CaBe2Ge2-type SrPt2As2: theory against experiment

Band gap. Calculations give 0.00 eV with LDA, 0.00 eV with optB88-vdW, 0.00 eV with BLYP, 0.00 eV with MS2, 0.00 eV with revPBE, 0.00 eV with WC, 0.00 eV with r²SCAN+rVV10, 0.00 eV with GGA-PBEsol, 0.00 eV with RPBE+SOC, 0.00 eV with r²SCAN, 0.00 eV with GGA-PBE, 0.00 eV with HSE and 0.00 eV with SCAN. Measurements give 0 eV (CaBe2Ge2 type, a metal, no gap).